{"compound": "amorphous InGaZnO4 (cooled at 270 K/ps)", "system": "O atom (bonded to 2 In and 1 Ga; 3.80 Å from the defect) at interstitial H (charge -1; as a hydroxyl; nearest metals Ga at 2.4 Å, In at 2.6 Å, In at 2.6 Å, Zn at 3.0 Å and Ga at 3.2 Å)", "method": "HSE06 on r2SCAN geometries", "remark": "such values missed their lab check; a learned potential made the glass; it may ionize in a larger cell; metals trap two of the electrons, and in HSE06 such forms are almost never as stable as charge +1; includes a lasting rearrangement of the glass", "C_Q (e²qQ/h) of ¹⁷O [MHz]": 4.74}